First-principles data

Crystal; Symmetry; System; Functional; Remark; Result
nitrogen incorporated in place of oxygen in an amorphous oxide of In, Ga and Zn in the atomic ratio 2:2:1; -; at an O site originally bonded to Ga at 1.85 Å, Ga at 1.86 Å, In at 2.25 Å; r2SCAN meta-GGA; "a learned potential made the glass; not checked against measurements, and a related check on crystals missed; one site in one model; includes a lasting rearrangement of the glass"; (+1/-1) level relative to the valence band maximum 0.96 eV
gaseous TiF2(NMe2)2; -; name: bis(dimethylamido)difluorotitanium; G0W0@ωB97X-D3(BJ)//ωB97X-D3(BJ); not checked against measurements; "electron binding energy of occupied level 1, numbered downward from the highest with degenerate levels taken together 8.8 eV; electron binding energy of occupied level 2, numbered downward from the highest with degenerate levels taken together 9.2 eV; electron binding energy of occupied level 3, numbered downward from the highest with degenerate levels taken together 11.6 eV; electron binding energy of occupied level 4, numbered downward from the highest with degenerate levels taken together 11.9 eV; electron binding energy of occupied level 5, numbered downward from the highest with degenerate levels taken together 13.4 eV; electron binding energy of occupied level 6, numbered downward from the highest with degenerate levels taken together 13.5 eV"
Al,Mo-codoped polar orthorhombic HfO₂ (Pca2₁) with 6.25% Al and 3.12% Mo on the cation sites; -; stress-free, one quasi-random Hf29Al2MoO64 cell, single domain, axis 1 the long one and 3 along the polarization as counted from fluorite; DFT-LDA; "not checked against measurements; uncertain, as one strain is very soft"; "d33 -2.6 pm/V; d31 -3.8 pm/V; d32 -1.9 pm/V; d15 -3.6 pm/V; d24 8.9 pm/V"
SnF₄ (001) surface; -; reaction Sn(NH2)* + 3 F* → Sn vacancy + SnF3(NH2)(g) at a top Sn atom (originally bonded to 6 F), 1.65 nm² cell; HSE06-D3(BJ)//r²SCAN+rVV10; not checked against measurements; energy required for desorption of the etch product 4.32 eV
dinickel silicide; Pnma; Si-site Rh (Rh_Si); PBEsol on r²SCAN geometries; not checked against measurements; defect formation energy of dissolved Rh, chemical potentials fixed by bulk Rh and bulk Si 2.50 eV
H/Ge(110) at a coverage of one H on every top-layer Ge atom; -; etch step (*Ge)(*GeH)2GeCl + HF(g) → (*Ge)(*GeH)GeClF + *GeH2 (HF breaking the Ge-Ge chain bond), 1.36 nm² cell; r²SCAN+rVV10; -; "Ge-F distance at the transition state (a bond that the reaction forms) 2.02 Å; Ge-H distance at the transition state (a bond that the reaction forms) 1.68 Å; scissile F–H bond length in the transition structure 1.33 angstrom; scissile Ge–Ge bond length in the transition-state geometry 2.99 angstrom; lower bound for the imaginary wavenumber at the transition state 739 1/cm"
tin-doped ZrO₂ in the polar Pca2_1 phase, Sn on 6.25% of cation sites; -; (111) film at +2% biaxial strain, one quasi-random Zr30Sn2O64 cell, uniform polarization reversal with oxygen crossing the cation planes, through Pbcm; r²SCAN+rVV10; "this method missed its lab check; real films switch at far lower fields"; "intrinsic coercive field from the maximum slope of the switching path, forward 13.8 MV/cm; theoretical intrinsic coercivity from the steepest slope of the polarization-reversal path, backward 14.4 MV/cm"
MgZn3Se4; P-43m; Sn on Se's site, an ordered alloy; r2SCAN meta-GGA; this charge state isn't settled; "d_min(Sn–Zn), q = +1 2.55 angstrom; Sn off-site displacement, q = +1 0.61 angstrom"
monoclinic-phase (001) HfO₂ on top of a-SiO₂; -; "O vacancy (charge +2; 4.9 Å into the amorphous SiO2 from the interface; nearest its centre are O at 2.1 Å, Si at 2.2 Å and Si at 2.3 Å) in a stack"; PBEsol on HSE06 geometries; "atoms' shifts narrowly missed their lab check; one small model of the interface"; "initial-state O 1s binding energy shift due to the defect, for a single atom 3.0 Å from the defect centre 2.76 eV; initial-state O 1s binding energy shift due to the defect, for a single atom 3.1 Å from the defect centre 1.07 eV; initial-state O 1s binding energy shift due to the defect, for a single atom 3.3 Å from the defect centre 2.59 eV; initial-state O 1s binding energy shift due to the defect, for a single atom 3.4 Å from the defect centre 0.86 eV; initial-state Si 2p binding energy shift due to the defect, for a single atom 3.5 Å from the defect centre 1.23 eV; initial-state Si 2p binding energy shift due to the defect, for a single atom 3.6 Å from the defect centre 1.40 eV"
gas-phase oxidative addition NbHCp2 + NH3 → NbH2(NH2)Cp2; -; -; r²SCAN-D4//ωB97X-D3(BJ); the same calculation in ωB97M-V missed its lab check on transition metals' reaction enthalpies; ΔH_rxn at 298 K -46.4 kJ mol⁻¹
the aqueous oxidation of the Si-Ge bond of SiH2(GeH3)-GeH3 (a cluster model of SiGe) by Cl2; -; 3 further explicit waters, etchant at 1 mol/L, one-step oxidation; ωB97M-V/SMD//B3LYP-D4; "this method missed its lab check; ωB97M-V's barriers for Ge and SiGe are far above those from measured etch rates"; "Gibbs energy of activation at 25 °C taken as the largest increase from the reactants or any preceding minimum 106.9 kJ mol⁻¹; decadic logarithm of the Eyring–Polanyi rate per bond in s⁻¹ at 25 °C with etchant at 1 mol dm⁻³ -5.9; Eyring log(k_2/M⁻¹ s⁻¹) per bond at 25 °C and infinite dilution -5.9"
the reaction CH3CH2OH* → CH3CHOH* + H* on Mo(110) precovered with 2.3 acac per nm²; -; 1.75 nm² cell, acac: acetylacetonate; r²SCAN+rVV10//rev-vdW-DF2; "not checked against measurements; the layer has a lower arrangement that the search missed"; reaction energy with each species adsorbed separately -0.29 eV
a-In–Ga–Zn–O with cation ratio In:Ga:Zn = 2:1:1; -; "In atom (neighbours O at 2.08, 2.15, 2.18, 2.18, 2.22 and 2.30 Å; nearest metal Zn at 2.93 Å; 4.99 Å from the defect) at an O vacancy holding one H (charge 0; as H on metal; the missing O was bonded to 2 In and 1 Ga; nearest metals In at 1.7 Å, Ga at 2.0 Å, In at 2.2 Å, Zn at 3.8 Å and In at 3.9 Å)"; LAK on r²SCAN geometries; "not checked against measurements; a learned potential made the glass; it may ionize in a larger cell; the isotropic part lacks core polarization; this form is never the stable one in HSE06"; "isotropic hyperfine parameter a for In-115 17.8 MHz; smallest-magnitude eigenvalue of the In-115 hyperfine matrix 16.6 MHz; principal ¹¹⁵In hyperfine coupling constant of intermediate magnitude 16.9 MHz; largest-magnitude eigenvalue of the In-115 hyperfine matrix 20.0 MHz"
amorphous In₂O₃; -; "In atom (with a share of the trapped electrons; neighbours O at 2.08, 2.09, 2.15 and 2.47 Å; nearest metal In at 2.82 Å; 4.18 Å from the defect) at interstitial H (charge -1; as a hydroxyl; nearest metals In at 2.5 Å, In at 2.6 Å, In at 2.8 Å, In at 2.9 Å and In at 3.3 Å)"; r²SCAN ΔSCF; "not checked against measurements; a learned potential made the glass; it may ionize in a larger cell; metals trap two of the electrons, and in HSE06 such forms are almost never as stable as charge +1; without the cell's charged background, about 0.2 eV higher per unit of positive charge"; In 3d chemical shift in binding energy, referenced to the average of all In sites in the defect-free film -0.28 eV
gas-phase protolysis ScCp2Cl + CH3CH2OH → Sc(CH3CH2O)Cp2 + HCl; -; -; ωB97X-D3(BJ); -; "Sc-O bond length in the first product (bond formed by the reaction) 1.90 angstrom; Mayer bond order of the first product's new scandium–oxygen bond 0.92; Hirshfeld stockholder charge on the first product's scandium atom 0.49 e; d(H–Cl) of the new bond in the second product 1.28 angstrom; Mayer bond order between the newly bonded H and Cl atoms in the second product 0.99"
amorphous Ga-Zn-O with Ga:Zn = 5:1; -; "O atom (bonded to 2 Ga and 1 Zn; 3.75 Å from the defect) at an O vacancy holding one H (charge -1; as H on metal; the missing O was bonded to 3 Ga; nearest metals Ga at 1.8 Å, Ga at 1.8 Å, Ga at 2.5 Å, Ga at 3.4 Å and Ga at 3.7 Å)"; HSE06 on r²SCAN geometries; "such values missed their lab check; a learned potential made the glass; metals trap two of the electrons"; nuclear quadrupole coupling constant C_Q of ¹⁷O 4.81 MHz